{"compound": "hydroxylated m-HfO2(-111) with terminal and bridging OH coverages of 2.3 and 2.3 nm⁻²", "system": "F atom (bonded to Hf of the surface) of intact adsorbed SF4, adsorbed at a surface density of 0.76 × 10¹⁴ per cm²", "method": "PBEsol ΔSCF on r2SCAN+rVV10 geometries", "remark": "its lab check passed, but had no case like this; partly dissociated, with a bond stretched by over 18%; at best metastable, as a reacted form is lower", "E_B(F 1s) (adsorbate-free surface E_vac = 0, calibrated to one experimental line) [eV]": 689.46}